Calculated properties

Au₃HfNaTe₄ [P4̄3m, no. 215], +3.6% (001) biaxial strain
functional: TPSS
m_e*: 0.13 mₑ

O₃PbZr [Amm2, no. 38]
functional: AK13
m_e*: 0.46 mₑ

15R-CSi, uniaxial strain ε = +1.6% along [11̄00]
functional: OFR2
m_e*: 0.35 mₑ
experimental value: unstrained CSi (15R, R3m): electron mass 1 m_e

GaSbSe [Cm, no. 8], under 4 GPa
functional: rev-vdW-DF2
m_e*: 0.48 mₑ